clean InSb(110), reaction Ga(CH3)3(g) → Ga(CH3)2* + CH3* (dissociative adsorption; Ga(CH3)2 goes to the Sb atom and CH3 to the In atom) at two bonded surface atoms (bare In and bare Sb), 1.80 nm² cell by r2SCAN+rVV10 -> d(Ga–Sb) at the TS (bond formed) 2.66 Å, d(C–In) at the TS (bond formed) 2.26 Å, transition-state interatomic distance of the Ga–C bond broken in the reaction 2.69 Å, lower bound on the TS imaginary frequency 46 1/cm